Within HSE06, MnLiCsTe2 [I-4m2, tetragonal] (remark: not the ground state) is found to have a calculated band gap of 2.27 eV.
Within r2SCAN+D3(BJ), BeTe (beryllium telluride) [P-3m1, trigonal] is found to have a lowest optical phonon at the zone centre (negative if imaginary) of 44.28 cm⁻¹, a mean lattice thermal conductivity at 300 K of 21.08 W/(m K), a lattice thermal conductivity across the c axis at 300 K of 30.58 W/(m K) and a mean lattice thermal conductivity at 300 K with a single isotope of each element of 23.02 W/(m K).